First-principles data

formula  case  method  remark  result
the reaction Ni(Cp)* + O* → Ni(cyclo[CCHCHCHCH])* + OH* on Ni(111)  -  optB88-vdW//rev-vdW-DF2  this method puts whole depositions too far uphill  reaction energy at infinite separation of the adsorbed species 0.36 eV
reaction Ru(chd)(CO)3* → Ru(chd)(CO)2* + CO* on Ru(10-15)  chd: 1,3-cyclohexadiene  r2SCAN+rVV10//rev-vdW-DF2  this method puts whole depositions too far uphill  reaction energy at infinite separation of the adsorbed species -1.83 eV
the reaction Al(acac)(CH3)2* → Al(CH3)2* + acac* on Mo(110)  acac: acetylacetonate  RPBE//rev-vdW-DF2  this method puts whole depositions too far uphill  reaction energy at infinite separation of the adsorbed species 0.05 eV
elementary step HI* + O* → OH* + I* on CoSi(100) with mixed Co/Si termination  -  optB88-vdW//rev-vdW-DF2  not checked against measurements  reaction energy at infinite separation of the adsorbed species -1.17 eV
Al(111) with 0.9 Cl per nm² on its terrace  etch step *AlCl + *Cl → AlCl2(g) (the Al is an adatom, and takes Cl from the terrace), 1.10 nm² cell  RPBE//r2SCAN+rVV10  not checked against measurements  reaction energy with the adsorbed products as the final state -0.26 eV
Br-covered Cu(111) (4.6 Br atoms per nm² on the terrace)  etch step *CuBr + *Br → CuBr2(g) (the Cu is an adatom, and takes Br from the terrace), 0.88 nm² cell  rev-vdW-DF2//r2SCAN+rVV10  not checked against measurements; its electronic state is in doubt; the open-shell product is less sure  reaction energy including product desorption 2.53 eV; ΔE_des of the gaseous product 2.89 eV; E_des (from the most stable adsorbed form found) 3.05 eV
bare W(110)  reaction Ta(NtBu)(NMe2)3 → Ta(NtBu)(NMe2)2* + NMe2* (Ta(NtBu)(NMe2)3 = (tert-butylimido)tris(dimethylamido)tantalum), 1.13 nm² cell  r2SCAN+rVV10  not checked against measurements  reaction energy from the separated reactants to the adsorbed products -4.91 eV
O–P bond scission of PO* to O* + P* over the Al/Ir termination of IrAl(110)  -  optB88-vdW//rev-vdW-DF2  not checked against measurements  reaction energy at infinite separation of the adsorbed species -0.01 eV
Cl-terminated α-cristobalite SiO2(101) (4.9 Cl/nm²)  reaction Cl* + aniline → NHPh* + HCl, 1.63 nm² cell  ωB97M-V//r2SCAN+rVV10  not checked against measurements  reaction energy from the separated reactants to the adsorbed products -0.27 eV; ΔE_rxn (separated reactants → separated products) 0.02 eV; energy required to desorb the gaseous product 0.30 eV
Ir(CH2CHCH2)(CO)3(a) → Ir(CH2CCH2)(CO)3(a) + H(a) on the Ir(211) facet  -  optB88-vdW//rev-vdW-DF2  this method puts whole depositions too far uphill  reaction energy at infinite separation of the adsorbed species -1.11 eV
otherwise H-terminated Ge(110)  reaction GeH2(g) → GeH2* (addition to dangling bonds; the Ge atom bridges the two sites) at two bonded surface atoms (bare Ge and bare Ge), 1.36 nm² cell  r2SCAN+rVV10  not checked against measurements  ΔE_rxn from the separated reactants to the product -2.28 eV
elementary step H2* + Cl* → HCl* + H* on CoSi2(110) with mixed Co/Si termination  -  optB88-vdW//rev-vdW-DF2  not checked against measurements  reaction energy at infinite separation of the adsorbed species 0.96 eV
amorphous Al2O3  reaction Al-O + HCl → Al-Cl + H-O of one molecule with one Al-O bond, lowest found in a search over such bonds  r2SCAN on r2SCAN+rVV10 geometries  the same calculation in r2SCAN+rVV10 missed its lab check on reaction energies; a learned potential made the glass; the search is unsure in glasses with a metal; the attacked bond doesn't fully break  ΔEr with respect to the isolated gas molecule and the empty glass host (exothermic if < 0) -0.11 eV
decomposition of SiH4* to SiH3* + H* over silicon-terminated tetragonal MoSi2(112) with preadsorbed oxygen (12.1 atoms/nm²)  1.24 nm² cell  rev-vdW-DF2  not checked against measurements; the surface itself rearranges; the layer has a lower arrangement that the search missed; may include a further rebuilding of the surface  reaction energy at infinite separation of the adsorbed species -0.14 eV
dissociation of SiH3N(C(CH3)(NCH3))(CH3)* into Me-amd* and SiH3* on Si-terminated NiSi2(111)  Me-amd: N,N'-dimethylacetamidinate  rev-vdW-DF2  not checked against measurements  reaction energy at infinite separation of the adsorbed species -0.78 eV
SiCl* + H* → HCl* + Si* on tetragonal WSi2 (112), Si-terminated surface  -  optB88-vdW//rev-vdW-DF2  not checked against measurements  reaction energy at infinite separation of the adsorbed species 1.37 eV
reaction cyclo[CCHCHCHCHCH]* → CHCHCHCHCHC* on Al-terminated γ-TiAl(110)  -  RPBE//rev-vdW-DF2  not checked against measurements  reaction energy at infinite separation of the adsorbed species 0.43 eV
the reaction AlH(CH3)2* + TaI5* → AlH(CH3)2I* + TaI4* on Al-terminated Al3Ta(110)  -  RPBE//rev-vdW-DF2  this method puts whole depositions too far uphill  reaction energy at infinite separation of the adsorbed species -1.12 eV
reaction Rh(acac)(CO)2* + H* → Rh(CO)2* + Hacac* on Rh(111)  Hacac: acetylacetone (enol), acac: acetylacetonate  rev-vdW-DF2  this method puts whole depositions too far uphill  reaction energy at infinite separation of the adsorbed species 0.32 eV
AlBrI(ads) → AlI(ads) + Br(ads) on Al3Sc(111) with mixed Al/Sc termination  -  r2SCAN+rVV10//rev-vdW-DF2  this method puts whole depositions too far uphill  reaction energy at infinite separation of the adsorbed species -0.21 eV
AlCl2* → AlCl* + Cl* on the Al-terminated RuAl(100) surface  -  rev-vdW-DF2  this method puts whole depositions too far uphill  reaction energy at infinite separation of the adsorbed species 0.10 eV
formation of Mo(NH2)Cl2* and Cl* from Mo(NH2)Cl3* on the Mo/N-terminated β-Mo2N(001) slab  -  rev-vdW-DF2  this method puts whole depositions too far uphill  reaction energy at infinite separation of the adsorbed species 0.15 eV
the reaction CHCHCHCC* → C2H2* + CHCC* on Si-terminated NbSi2(10-12)  -  optB88-vdW//rev-vdW-DF2  not checked against measurements; the surface itself rearranges  reaction energy at infinite separation of the adsorbed species 0.29 eV
Si(100)-(2×1), with one H on each dimer atom  reaction Si-H* + HfCp2Me2 → Si-Me* + HfH(C5H5)2Me (HfCp2Me2 = bis(cyclopentadienyl)dimethylhafnium), 1.18 nm² cell  optB88-vdW//r2SCAN+rVV10  not checked against measurements  reaction energy from the separated reactants to the adsorbed products -0.83 eV; ΔE_rxn (separated reactants → separated products) -0.17 eV; energy required to desorb the gaseous product 0.66 eV
amorphous HfO2 with 6.7 OH per nm²  reaction iPrOH → OiPr* + H* (by O-H scission; iPrOH = isopropanol), 1.19 nm² cell  rev-vdW-DF2//r2SCAN+rVV10  not checked against measurements; one patch of a glass that a learned potential made  reaction energy from the separated reactants to the adsorbed products -0.91 eV
reaction Zr(Cp)* + H* → Zr* + CpH* on Si-terminated ZrSi2(021) (axes c < a < b)  -  r2SCAN+rVV10//rev-vdW-DF2  this method puts whole depositions too far uphill  reaction energy at infinite separation of the adsorbed species 1.95 eV
hydroxylated bixbyite In2O3(111) with 3.4 bridging OH/nm²  reaction O-H* + Si2Cl6 → O-Si(SiCl3)Cl2* + HCl (first ligand exchange; SiCl3 = trichlorosilyl), 1.78 nm² cell  RPBE//r2SCAN+rVV10  not checked against measurements; other bonds change too  ΔE_rxn from the separated reactants to the separated products 0.05 eV
AlBr2Cl* → AlBr2* + Cl* on the Al-terminated Al3Ti(110) surface  -  rev-vdW-DF2  this method puts whole depositions too far uphill  reaction energy at infinite separation of the adsorbed species 0.14 eV